Q: What does DD-PBE0 on HSE06 geometries give for Cr at the Al position in wurtzite AlN in No. 186 (charge -2, spin 5/2, about C3v symmetry, nucleus: Al with 4 N at 1.82 to 1.91 Å, 3.16 Å from the atom with the most spin, mean of 3 alike)?
A: The ²⁷Al quadrupolar coupling constant is -5.79 MHz and the integrated spin magnetization in the atom's Voronoi volume is 0.012 electrons.